Relaxed structures from a DFT study of Ce on Hf's site in HfZrO4 (P21)

They can include metastable forms and reference structures, such as a clean host or a free molecule. Learned potentials proposed many of the starting structures, and made any amorphous part.

A periodic cell (CeHf31O128Zr32), relaxed in r2SCAN:
192
Lattice="10.1016 -10.1551 -0.0009 -10.1016 -10.1551 0.0009 -10.097 0 -10.5312" pbc="T T T"
Hf -13.97 -15.236 -10.358
Hf -8.923 -15.223 -10.363
Ce -18.954 -10.191 -10.423
Hf -8.923 -10.151 -10.359
Hf -3.881 -10.154 -10.36
Hf -13.968 -10.143 -10.364
Hf -13.978 -5.06 -10.352
Hf -8.92 -5.081 -10.358
O -7.891 -17.032 -9.836
O -12.951 -11.952 -9.833
O -7.898 -11.95 -9.828
O -2.865 -11.965 -9.833
O -12.945 -6.867 -9.833
O -7.897 -6.886 -9.836
O -2.851 -6.875 -9.829
O -7.858 -1.966 -9.755
O -10.292 -13.946 -9.332
O -5.248 -13.949 -9.326
O -15.323 -8.861 -9.334
O -10.29 -8.882 -9.33
O -5.247 -8.879 -9.33
O -0.263 -8.833 -9.258
O -10.299 -3.828 -9.329
O -5.237 -3.809 -9.328
O -10.271 -16.469 -9.132
O -5.219 -16.48 -9.124
O -0.21 -11.477 -9.098
O -15.332 -11.417 -9.135
O -10.28 -11.417 -9.127
O -5.238 -11.416 -9.122
O -10.279 -6.355 -9.128
O -5.226 -6.347 -9.125
O -12.99 -14.523 -8.608
O -7.941 -14.522 -8.606
O -2.89 -14.518 -8.607
O -7.941 -9.451 -8.604
O -2.913 -9.468 -8.597
O -12.988 -9.446 -8.609
O -7.963 -4.438 -8.573
O -7.885 -19.539 -8.546
Zr -8.924 -17.736 -8.051
Zr -13.962 -12.683 -8.065
Zr -8.915 -12.679 -8.063
Zr -3.869 -12.677 -8.057
Zr -13.961 -7.602 -8.066
Zr -8.912 -7.606 -8.063
Zr -3.86 -7.613 -8.06
Zr -8.914 -2.572 -8.027
Zr -11.28 -15.215 -7.734
Zr -6.233 -15.214 -7.725
Zr -16.303 -10.141 -7.708
Zr -11.279 -10.142 -7.734
Zr -6.232 -10.141 -7.729
Zr -1.179 -10.139 -7.728
Zr -11.285 -5.078 -7.736
Zr -6.228 -5.079 -7.728
O -7.207 -17.042 -7.173
O -12.252 -11.986 -7.193
O -7.206 -11.984 -7.181
O -2.168 -11.986 -7.176
O -12.251 -6.913 -7.192
O -7.195 -6.921 -7.187
O -2.148 -6.907 -7.192
O -7.208 -1.816 -7.17
O -9.916 -13.955 -6.668
O -4.868 -13.954 -6.663
O -14.956 -8.875 -6.66
O -9.914 -8.883 -6.675
O -4.865 -8.88 -6.665
O -9.929 -3.819 -6.654
O -4.868 -3.801 -6.67
O 0.202 -8.879 -6.65
O -9.903 -16.489 -6.462
O -4.848 -16.493 -6.466
O -14.944 -11.418 -6.465
O -9.898 -11.416 -6.467
O -4.855 -11.415 -6.46
O 0.195 -11.423 -6.455
O -9.901 -6.345 -6.464
O -4.847 -6.341 -6.463
O -7.251 -14.48 -5.961
O -2.202 -14.493 -5.967
O -12.3 -9.416 -5.965
O -7.246 -9.412 -5.956
O -2.195 -9.406 -5.968
O -7.257 -4.329 -5.966
O -2.2 -4.329 -5.967
O 2.873 -9.416 -5.941
Hf -6.223 -17.761 -5.432
Hf -11.275 -12.685 -5.44
Hf -6.221 -12.687 -5.432
Hf -1.174 -12.69 -5.433
Hf -11.271 -7.615 -5.438
Hf -6.218 -7.61 -5.436
Hf -1.163 -7.61 -5.434
Hf -6.226 -2.53 -5.436
Hf -8.924 -15.223 -5.093
Hf -3.874 -15.229 -5.096
Hf -3.867 -10.15 -5.1
Hf 1.179 -10.15 -5.093
Hf -13.981 -10.144 -5.095
Hf -8.924 -10.149 -5.095
Hf -8.932 -5.073 -5.092
Hf -3.875 -5.068 -5.097
O -2.847 -17.029 -4.566
O 2.201 -11.954 -4.56
O -2.846 -11.949 -4.564
O -7.899 -6.869 -4.572
O -2.836 -6.865 -4.572
O 2.206 -6.865 -4.559
O -2.848 -1.786 -4.566
O -7.889 -11.947 -4.546
O -5.245 -13.956 -4.064
O -0.199 -13.954 -4.061
O -10.292 -8.883 -4.091
O -5.235 -8.876 -4.069
O -0.193 -8.876 -4.061
O 4.852 -8.871 -4.061
O -5.251 -3.8 -4.07
O -0.195 -3.799 -4.067
O -5.231 -16.492 -3.864
O -0.184 -16.494 -3.863
O -10.288 -11.42 -3.881
O -5.227 -11.424 -3.862
O -0.182 -11.417 -3.859
O 4.862 -11.412 -3.869
O -5.228 -6.338 -3.866
O -0.174 -6.339 -3.863
O -2.883 -9.445 -3.351
O -2.911 -19.591 -3.347
O -7.94 -14.512 -3.339
O -2.892 -14.522 -3.344
O 2.153 -14.523 -3.343
O -7.94 -9.44 -3.327
O 2.153 -9.447 -3.336
O -2.895 -4.372 -3.341
Zr -3.875 -17.749 -2.797
Zr -8.928 -12.685 -2.807
Zr -3.856 -12.683 -2.803
Zr 1.181 -12.68 -2.796
Zr -8.914 -7.588 -2.81
Zr -3.848 -7.592 -2.808
Zr 1.184 -7.607 -2.793
Zr -3.887 -2.528 -2.804
Zr -6.236 -15.228 -2.469
Zr -1.183 -15.218 -2.462
Zr -11.321 -10.152 -2.498
Zr -6.19 -10.121 -2.489
Zr -1.177 -10.141 -2.465
Zr 3.865 -10.139 -2.465
Zr -6.235 -5.056 -2.472
Zr -1.179 -5.073 -2.471
O -2.175 -17.042 -1.917
O -2.151 -11.986 -1.925
O 2.891 -11.984 -1.922
O -7.201 -6.882 -1.925
O -2.141 -6.915 -1.927
O 2.898 -6.912 -1.926
O -2.21 -1.837 -1.919
O -7.276 -11.897 -1.845
O -10.003 -8.834 -1.482
O -4.869 -13.957 -1.407
O 0.18 -13.954 -1.4
O -4.802 -8.861 -1.413
O 0.188 -8.883 -1.4
O 5.232 -8.875 -1.403
O -4.873 -3.793 -1.399
O 0.185 -3.823 -1.403
O 0.1 -1.329 -1.275
O -4.859 -16.492 -1.198
O 0.197 -16.487 -1.198
O -4.848 -11.411 -1.218
O 0.199 -11.417 -1.197
O 5.232 -11.41 -1.198
O -4.832 -6.315 -1.209
O 0.202 -6.348 -1.195
O -2.204 -14.484 -0.697
O 2.852 -14.486 -0.699
O -2.184 -9.42 -0.693
O 2.851 -9.413 -0.697
O 7.892 -9.421 -0.696
O -7.113 -9.325 -0.74
O -2.204 -4.349 -0.701
O 2.859 -4.344 -0.704
Hf -1.183 -17.765 -0.172
Hf -6.187 -12.714 -0.18
Hf -1.172 -12.684 -0.168
Hf 3.874 -12.685 -0.167
Hf -6.182 -7.558 -0.171
Hf -1.168 -7.615 -0.166
Hf 3.878 -7.615 -0.168
Hf -1.21 -2.57 -0.168

A periodic cell (CeHf31O128Zr32, charge +2), relaxed in r2SCAN with forces of up to 0.17 eV/Å left:
192
Lattice="10.1016 -10.1551 -0.0009 -10.1016 -10.1551 0.0009 -10.097 0 -10.5312" pbc="T T T"
Hf -13.968 -15.233 -10.358
Hf -8.934 -15.229 -10.361
Ce -18.984 -10.255 -10.414
Hf -13.981 -10.157 -10.372
Hf -8.927 -10.163 -10.363
Hf -3.879 -10.107 -10.384
Hf -14.024 -5.098 -10.356
Hf -8.876 -5.12 -10.363
Hf -11.451 -2.834 -10.39
O -7.893 -17.028 -9.828
O -12.958 -11.951 -9.825
O -7.903 -11.972 -9.841
O -2.891 -11.882 -9.847
O -7.893 -6.913 -9.841
O -2.845 -6.873 -9.842
O -12.937 -6.831 -9.805
O -7.882 -1.975 -9.739
O -10.302 -13.96 -9.33
O -5.219 -13.956 -9.318
O -15.335 -8.87 -9.334
O -10.298 -8.901 -9.335
O -5.25 -8.869 -9.333
O -0.256 -8.876 -9.297
O -5.237 -3.804 -9.33
O -5.26 -11.405 -9.162
O -10.203 -3.912 -9.247
O -10.28 -16.493 -9.135
O -5.217 -16.485 -9.116
O -0.206 -11.539 -9.055
O -15.35 -11.42 -9.138
O -10.288 -11.431 -9.123
O -10.279 -6.386 -9.127
O -5.22 -6.342 -9.132
O -2.694 -14.296 -8.786
O -7.906 -19.577 -8.594
O -12.993 -14.521 -8.607
O -7.949 -14.527 -8.604
O -7.949 -9.464 -8.61
O -12.996 -9.445 -8.615
O -2.897 -9.443 -8.627
O -7.916 -4.447 -8.576
Zr -8.933 -17.756 -8.067
Zr -13.97 -12.686 -8.066
Zr -8.915 -12.686 -8.068
Zr -3.901 -12.636 -8.059
Zr -13.97 -7.621 -8.063
Zr -8.908 -7.625 -8.064
Zr -3.859 -7.611 -8.063
Zr -8.887 -2.597 -7.981
Zr -11.282 -15.219 -7.738
Zr -6.252 -15.221 -7.722
Zr -1.189 -10.151 -7.728
Zr -16.312 -10.138 -7.716
Zr -11.283 -10.147 -7.737
Zr -6.239 -10.134 -7.737
Zr -11.262 -5.1 -7.71
Zr -6.209 -5.09 -7.722
O -7.219 -17.057 -7.185
O -7.211 -11.982 -7.182
O -2.19 -11.959 -7.171
O -12.274 -6.883 -7.19
O -7.193 -6.928 -7.187
O -2.156 -6.896 -7.188
O -7.198 -1.806 -7.167
O -12.279 -11.974 -7.147
O -9.92 -13.957 -6.66
O -4.858 -13.959 -6.693
O -14.968 -8.879 -6.662
O -9.927 -8.886 -6.679
O -4.866 -8.88 -6.67
O 0.191 -8.892 -6.666
O -4.865 -3.804 -6.652
O -9.932 -3.83 -6.628
O -9.904 -16.5 -6.473
O -4.86 -16.498 -6.469
O -14.937 -11.422 -6.469
O -9.906 -11.422 -6.458
O -4.863 -11.41 -6.47
O -9.899 -6.348 -6.465
O -4.843 -6.348 -6.458
O 0.187 -11.437 -6.441
O -7.249 -14.491 -5.961
O -2.224 -14.486 -6.008
O -12.317 -9.395 -5.969
O -7.246 -9.412 -5.966
O -2.208 -9.398 -5.978
O 2.853 -9.419 -5.962
O -7.259 -4.313 -5.961
O -2.203 -4.313 -5.966
Hf -11.287 -7.594 -5.456
Hf -6.248 -2.525 -5.455
Hf -6.24 -17.764 -5.439
Hf -11.275 -12.682 -5.437
Hf -6.221 -12.691 -5.442
Hf -1.19 -12.689 -5.427
Hf -6.217 -7.612 -5.439
Hf -1.166 -7.617 -5.441
Hf -8.931 -15.242 -5.113
Hf -3.882 -15.227 -5.105
Hf -8.913 -10.156 -5.107
Hf 1.166 -10.155 -5.094
Hf -14.003 -10.128 -5.115
Hf -3.874 -10.145 -5.102
Hf -8.932 -5.066 -5.083
Hf -3.857 -5.09 -5.106
O -2.854 -17.013 -4.571
O 2.189 -11.958 -4.557
O -2.865 -11.944 -4.564
O -7.886 -6.852 -4.564
O -2.832 -6.858 -4.564
O 2.198 -6.867 -4.564
O -7.888 -11.965 -4.54
O -2.791 -1.732 -4.427
O -5.251 -13.958 -4.073
O -0.204 -13.949 -4.055
O -10.297 -8.855 -4.11
O -5.243 -8.875 -4.068
O -0.198 -8.878 -4.067
O 4.838 -8.875 -4.073
O -0.201 -3.803 -4.065
O -5.239 -3.78 -4.049
O -5.242 -16.492 -3.874
O -0.183 -16.487 -3.871
O -10.25 -11.385 -3.853
O -5.26 -11.425 -3.857
O -0.193 -11.417 -3.852
O 4.843 -11.421 -3.91
O -5.22 -6.326 -3.858
O -0.175 -6.339 -3.868
O -2.943 -19.549 -3.372
O -2.894 -14.515 -3.357
O -7.943 -9.414 -3.352
O -2.893 -9.444 -3.356
O -2.878 -4.324 -3.36
O -7.946 -14.511 -3.348
O 2.151 -14.521 -3.335
O 2.151 -9.451 -3.343
Zr -3.982 -2.582 -2.881
Zr -3.892 -17.725 -2.801
Zr -8.934 -12.75 -2.837
Zr -3.866 -12.681 -2.808
Zr 1.177 -12.676 -2.792
Zr -8.9 -7.57 -2.818
Zr -3.851 -7.605 -2.801
Zr 1.176 -7.614 -2.795
Zr -11.319 -9.99 -2.612
Zr -6.227 -15.237 -2.476
Zr -1.187 -15.216 -2.468
Zr -6.221 -10.114 -2.49
Zr -1.188 -10.142 -2.463
Zr 3.857 -10.135 -2.477
Zr -6.26 -5.081 -2.458
Zr -1.162 -5.08 -2.473
O -2.165 -17.054 -1.938
O -2.175 -11.975 -1.912
O 2.926 -11.99 -1.925
O -7.205 -6.887 -1.915
O -2.149 -6.914 -1.925
O 2.89 -6.906 -1.927
O -7.447 -11.822 -1.768
O -1.703 -1.877 -1.808
O -9.968 -8.871 -1.501
O -4.88 -13.951 -1.413
O 0.181 -13.96 -1.399
O -4.845 -8.876 -1.412
O 0.181 -8.89 -1.4
O 5.214 -8.871 -1.417
O -4.882 -3.816 -1.403
O 5.345 -11.435 -1.271
O 0.182 -3.833 -1.335
O -0.369 -1.423 -1.3
O -4.858 -16.486 -1.208
O 0.196 -16.504 -1.201
O -4.911 -11.422 -1.223
O 0.194 -11.426 -1.2
O 0.197 -6.359 -1.201
O -4.851 -6.339 -1.198
O 7.874 -9.392 -0.771
O -2.27 -4.396 -0.768
O -2.209 -14.485 -0.707
O 2.858 -14.491 -0.683
O -2.21 -9.409 -0.697
O 2.856 -9.433 -0.705
O -7.181 -9.329 -0.726
O 2.866 -4.339 -0.717
Hf -1.189 -17.772 -0.182
Hf -6.2 -12.724 -0.168
Hf -1.177 -12.692 -0.168
Hf 3.882 -12.685 -0.176
Hf -6.207 -7.58 -0.156
Hf -1.172 -7.622 -0.161
Hf 3.882 -7.62 -0.175

A periodic cell (CeHf31O128Zr32, charge -2), relaxed in r2SCAN with forces of up to 0.10 eV/Å left:
192
Lattice="10.1016 -10.1551 -0.0009 -10.1016 -10.1551 0.0009 -10.097 0 -10.5312" pbc="T T T"
Ce -18.81 -10.262 -10.493
Hf -13.976 -15.231 -10.363
Hf -8.917 -15.212 -10.369
Hf -3.883 -10.154 -10.362
Hf -14.015 -10.138 -10.373
Hf -8.932 -10.143 -10.363
Hf -8.914 -5.074 -10.355
Hf -13.972 -5.039 -10.345
O -7.853 -16.95 -9.798
O -12.943 -11.96 -9.834
O -2.873 -11.97 -9.835
O -7.9 -11.928 -9.824
O -12.949 -6.863 -9.837
O -7.908 -6.908 -9.849
O -2.844 -6.879 -9.829
O -7.896 -2.15 -9.754
O -15.369 -8.835 -9.355
O -10.291 -13.941 -9.334
O -5.248 -13.932 -9.325
O -10.3 -8.882 -9.336
O -5.246 -8.876 -9.334
O -0.249 -8.834 -9.265
O -10.323 -3.849 -9.322
O -5.242 -3.811 -9.322
O -10.259 -16.466 -9.114
O -5.203 -16.45 -9.114
O -0.224 -11.5 -9.096
O -15.299 -11.422 -9.118
O -10.288 -11.409 -9.137
O -5.239 -11.408 -9.12
O -10.291 -6.366 -9.124
O -5.227 -6.35 -9.126
O -7.852 -19.51 -8.552
O -12.987 -14.534 -8.607
O -7.939 -14.485 -8.601
O -2.893 -14.52 -8.598
O -2.906 -9.468 -8.599
O -13.011 -9.438 -8.618
O -7.945 -9.445 -8.61
O -7.999 -4.516 -8.541
Zr -8.92 -17.75 -8.071
Zr -13.958 -12.694 -8.066
Zr -8.921 -12.665 -8.068
Zr -3.869 -12.669 -8.051
Zr -13.967 -7.591 -8.072
Zr -8.909 -7.596 -8.066
Zr -3.851 -7.613 -8.069
Zr -8.931 -2.588 -8.038
Zr -1.15 -10.143 -7.761
Zr -11.271 -15.219 -7.737
Zr -6.245 -15.206 -7.723
Zr -16.31 -10.134 -7.722
Zr -11.293 -10.135 -7.748
Zr -6.233 -10.13 -7.731
Zr -11.285 -5.082 -7.728
Zr -6.231 -5.079 -7.733
O -7.213 -17.029 -7.164
O -12.257 -11.98 -7.193
O -7.209 -11.97 -7.182
O -2.164 -11.988 -7.179
O -12.256 -6.916 -7.19
O -7.187 -6.935 -7.187
O -2.15 -6.903 -7.19
O -7.212 -1.812 -7.183
O -9.915 -13.955 -6.668
O -4.875 -13.95 -6.664
O -14.957 -8.869 -6.669
O -9.921 -8.882 -6.696
O -4.859 -8.877 -6.668
O 0.211 -8.881 -6.655
O -4.871 -3.801 -6.669
O -9.937 -3.828 -6.639
O -9.907 -16.492 -6.454
O -4.849 -16.49 -6.46
O -14.947 -11.419 -6.46
O -9.909 -11.418 -6.494
O -4.849 -11.409 -6.474
O 0.194 -11.419 -6.458
O -4.845 -6.339 -6.463
O -9.902 -6.351 -6.446
O -7.252 -14.482 -5.955
O -2.212 -14.488 -5.967
O -12.305 -9.413 -5.974
O -7.24 -9.408 -5.976
O -2.192 -9.404 -5.975
O -7.258 -4.326 -5.964
O -2.202 -4.322 -5.971
O 2.874 -9.409 -5.939
Hf -6.237 -2.523 -5.45
Hf -6.228 -17.754 -5.434
Hf -11.273 -12.68 -5.447
Hf -6.221 -12.674 -5.428
Hf -1.174 -12.688 -5.436
Hf -11.254 -7.623 -5.418
Hf -6.211 -7.611 -5.427
Hf -1.168 -7.619 -5.439
Hf -8.925 -15.223 -5.089
Hf -3.874 -15.229 -5.088
Hf -8.921 -10.155 -5.114
Hf -13.987 -10.138 -5.104
Hf -3.874 -10.141 -5.099
Hf 1.176 -10.143 -5.101
Hf -8.926 -5.09 -5.066
Hf -3.874 -5.063 -5.1
O -2.833 -17.024 -4.564
O -7.916 -11.975 -4.571
O -2.841 -11.936 -4.57
O 2.203 -11.931 -4.567
O -7.876 -6.874 -4.557
O -2.834 -6.859 -4.569
O 2.204 -6.863 -4.556
O -2.845 -1.775 -4.571
O -5.247 -13.955 -4.063
O -0.204 -13.964 -4.06
O -10.289 -8.902 -4.114
O -5.218 -8.855 -4.06
O -0.195 -8.874 -4.063
O 4.847 -8.866 -4.07
O -5.235 -3.776 -4.087
O -0.208 -3.806 -4.068
O -5.227 -16.494 -3.861
O -10.304 -11.425 -3.914
O -5.242 -11.417 -3.898
O -0.179 -11.412 -3.871
O 4.86 -11.4 -3.873
O -5.222 -6.31 -3.861
O -0.176 -6.34 -3.857
O -0.135 -16.523 -3.814
O -2.92 -19.585 -3.357
O 2.175 -14.455 -3.372
O -7.938 -9.481 -3.404
O -2.884 -9.439 -3.35
O -7.946 -14.517 -3.338
O -2.884 -14.537 -3.342
O 2.146 -9.441 -3.339
O -2.897 -4.365 -3.341
Zr -3.871 -17.748 -2.793
Zr -8.953 -12.68 -2.806
Zr -3.864 -12.684 -2.821
Zr 1.175 -12.669 -2.803
Zr -3.867 -7.59 -2.81
Zr 1.176 -7.606 -2.793
Zr -3.884 -2.511 -2.812
Zr -8.811 -7.68 -2.736
Zr -6.244 -15.225 -2.456
Zr -1.17 -15.249 -2.461
Zr -11.327 -10.169 -2.51
Zr -1.192 -10.151 -2.461
Zr 3.861 -10.13 -2.474
Zr -1.184 -5.074 -2.465
Zr -6.222 -4.978 -2.481
Zr -6.198 -10.157 -2.394
O -2.117 -12.008 -1.951
O -2.186 -17.04 -1.911
O 2.89 -11.97 -1.931
O -7.298 -11.891 -1.853
O -2.144 -6.921 -1.932
O 2.9 -6.926 -1.933
O -7.226 -6.658 -1.928
O -2.237 -1.838 -1.909
O -10.076 -8.847 -1.525
O -4.869 -13.967 -1.409
O 0.189 -13.967 -1.41
O -4.811 -8.85 -1.368
O 0.181 -8.887 -1.403
O 5.221 -8.869 -1.41
O -4.853 -3.758 -1.387
O 0.187 -3.84 -1.394
O -4.73 -11.455 -1.278
O 0.055 -1.355 -1.31
O -4.859 -16.497 -1.194
O 0.195 -16.511 -1.152
O 0.207 -11.419 -1.199
O 5.221 -11.39 -1.202
O 0.198 -6.356 -1.191
O -4.822 -6.285 -1.219
O -7.35 -8.928 -1.046
O -2.202 -14.489 -0.694
O 2.852 -14.419 -0.691
O -2.195 -9.432 -0.694
O 2.848 -9.415 -0.7
O 7.862 -9.421 -0.706
O -2.198 -4.356 -0.7
O 2.865 -4.375 -0.707
Hf -1.171 -17.802 -0.171
Hf -6.186 -12.664 -0.181
Hf -1.183 -12.689 -0.181
Hf 3.873 -12.658 -0.16
Hf -1.18 -7.619 -0.169
Hf 3.877 -7.614 -0.173
Hf -6.194 -7.491 -0.203
Hf -1.196 -2.561 -0.159

A periodic cell (CeHf31O128Zr32, charge -3, atomic moments summing to 0.9 μB), relaxed in r2SCAN:
192
Lattice="10.1016 -10.1551 -0.0009 -10.1016 -10.1551 0.0009 -10.097 0 -10.5312" pbc="T T T"
Ce -18.796 -10.228 -10.482
Hf -13.978 -15.221 -10.37
Hf -8.908 -15.205 -10.375
Hf -14.076 -10.141 -10.382
Hf -8.932 -10.137 -10.363
Hf -3.875 -10.146 -10.361
Hf -8.91 -5.08 -10.359
Hf -13.967 -5.027 -10.344
O -7.844 -16.935 -9.789
O -12.932 -11.958 -9.831
O -2.872 -11.968 -9.844
O -7.895 -11.913 -9.823
O -7.91 -6.913 -9.85
O -2.848 -6.878 -9.831
O -12.946 -6.846 -9.836
O -7.877 -2.148 -9.748
O -10.283 -13.933 -9.339
O -5.242 -13.918 -9.325
O -10.302 -8.879 -9.338
O -5.247 -8.869 -9.335
O -15.387 -8.806 -9.329
O -10.315 -3.849 -9.33
O -5.237 -3.801 -9.319
O -0.276 -8.817 -9.238
O -10.257 -16.454 -9.117
O -5.196 -16.432 -9.117
O -0.233 -11.503 -9.103
O -15.275 -11.419 -9.095
O -10.284 -11.402 -9.139
O -5.234 -11.399 -9.124
O -10.289 -6.366 -9.12
O -5.229 -6.343 -9.131
O -12.982 -14.534 -8.611
O -7.934 -14.476 -8.6
O -2.886 -14.509 -8.598
O -2.913 -9.472 -8.594
O -13.02 -9.424 -8.625
O -7.946 -9.44 -8.608
O -7.86 -19.485 -8.51
O -8 -4.518 -8.541
Zr -8.92 -17.738 -8.065
Zr -13.949 -12.693 -8.066
Zr -8.919 -12.657 -8.07
Zr -3.861 -12.66 -8.055
Zr -13.968 -7.583 -8.075
Zr -8.908 -7.594 -8.063
Zr -3.849 -7.606 -8.072
Zr -8.925 -2.584 -8.057
Zr -11.306 -10.126 -7.761
Zr -1.147 -10.136 -7.757
Zr -11.268 -15.216 -7.741
Zr -6.242 -15.196 -7.725
Zr -16.308 -10.124 -7.725
Zr -6.23 -10.126 -7.733
Zr -11.279 -5.08 -7.731
Zr -6.227 -5.067 -7.737
O -7.213 -17.013 -7.155
O -12.251 -11.974 -7.194
O -7.202 -11.966 -7.189
O -2.159 -11.988 -7.181
O -12.251 -6.912 -7.187
O -7.184 -6.927 -7.19
O -2.147 -6.899 -7.192
O -7.208 -1.808 -7.18
O -9.913 -13.951 -6.672
O -4.869 -13.942 -6.664
O -14.955 -8.86 -6.662
O -9.925 -8.879 -6.701
O -4.862 -8.871 -6.672
O -4.868 -3.794 -6.666
O 0.212 -8.873 -6.639
O -9.931 -3.826 -6.643
O -9.911 -16.488 -6.454
O -4.846 -16.484 -6.463
O -14.943 -11.412 -6.457
O -9.908 -11.415 -6.505
O -4.845 -11.4 -6.48
O 0.2 -11.412 -6.464
O -4.838 -6.332 -6.47
O -9.895 -6.348 -6.446
O -7.247 -14.48 -5.954
O -2.207 -14.488 -5.968
O -12.303 -9.412 -5.973
O -7.241 -9.402 -5.977
O -2.196 -9.396 -5.976
O -7.252 -4.33 -5.962
O -2.203 -4.317 -5.976
O 2.884 -9.408 -5.924
Hf -11.269 -12.674 -5.451
Hf -6.237 -2.513 -5.452
Hf -6.225 -17.749 -5.431
Hf -6.215 -12.666 -5.427
Hf -1.163 -12.685 -5.442
Hf -11.245 -7.618 -5.414
Hf -6.202 -7.605 -5.428
Hf -1.171 -7.617 -5.435
Hf -8.921 -15.225 -5.093
Hf -3.869 -15.228 -5.09
Hf -8.923 -10.159 -5.121
Hf -13.987 -10.129 -5.104
Hf -3.884 -10.134 -5.093
Hf 1.176 -10.135 -5.1
Hf -8.922 -5.095 -5.058
Hf -3.874 -5.055 -5.101
O -2.836 -17.032 -4.569
O -7.931 -11.996 -4.6
O -2.83 -11.928 -4.578
O 2.204 -11.924 -4.568
O 2.196 -6.874 -4.56
O -2.835 -6.849 -4.569
O -2.847 -1.774 -4.577
O -7.872 -6.893 -4.543
O -5.246 -13.957 -4.066
O -0.195 -13.958 -4.065
O -10.283 -8.902 -4.116
O -0.2 -8.871 -4.057
O 4.849 -8.859 -4.064
O -5.208 -8.834 -4.069
O -5.227 -3.759 -4.088
O -0.21 -3.811 -4.075
O -5.229 -16.489 -3.861
O -10.314 -11.428 -3.929
O -5.239 -11.414 -3.91
O -0.172 -11.406 -3.875
O 4.862 -11.389 -3.873
O -5.225 -6.293 -3.865
O -0.178 -6.34 -3.857
O -0.135 -16.52 -3.819
O -2.918 -19.586 -3.354
O -2.874 -14.548 -3.351
O 2.184 -14.439 -3.379
O -7.956 -9.544 -3.397
O -2.886 -9.433 -3.35
O -7.955 -14.546 -3.341
O 2.142 -9.439 -3.332
O -2.895 -4.357 -3.341
Zr -3.869 -17.741 -2.793
Zr -8.952 -12.693 -2.825
Zr -3.854 -12.687 -2.839
Zr 1.177 -12.66 -2.804
Zr -3.88 -7.59 -2.814
Zr 1.173 -7.604 -2.79
Zr -3.876 -2.495 -2.813
Zr -8.752 -7.717 -2.71
Zr -1.155 -15.254 -2.462
Zr -11.311 -10.158 -2.517
Zr -1.203 -10.153 -2.454
Zr 3.863 -10.12 -2.474
Zr -1.188 -5.076 -2.464
Zr -6.211 -4.945 -2.481
Zr -6.245 -15.215 -2.445
Zr -6.218 -10.204 -2.32
O -2.086 -12.025 -1.969
O -2.188 -17.035 -1.91
O -7.263 -12.002 -1.91
O 2.897 -11.961 -1.934
O -2.152 -6.918 -1.934
O 2.9 -6.93 -1.936
O -7.236 -6.583 -1.915
O -2.229 -1.829 -1.912
O -10.087 -8.83 -1.526
O -4.858 -13.974 -1.408
O 0.198 -13.964 -1.416
O 0.176 -8.887 -1.401
O 5.224 -8.861 -1.408
O -4.818 -8.83 -1.354
O 0.19 -3.844 -1.4
O -4.842 -3.738 -1.381
O -10.029 -11.507 -1.334
O -4.644 -11.485 -1.312
O -4.858 -16.496 -1.197
O 0.216 -11.415 -1.197
O 5.227 -11.376 -1.207
O 0.191 -6.36 -1.188
O -4.821 -6.269 -1.224
O 0.196 -16.504 -1.145
O -7.414 -8.82 -1.131
O -2.195 -14.49 -0.694
O 2.857 -14.388 -0.687
O -2.213 -9.43 -0.697
O 2.85 -9.411 -0.698
O 7.869 -9.422 -0.704
O 2.869 -4.394 -0.701
O -2.194 -4.346 -0.701
Hf -1.166 -17.793 -0.171
Hf -1.186 -12.686 -0.186
Hf -6.168 -12.623 -0.198
Hf 3.879 -12.64 -0.158
Hf -1.195 -7.629 -0.172
Hf 3.879 -7.608 -0.174
Hf -6.197 -7.479 -0.218
Hf -1.18 -2.547 -0.168
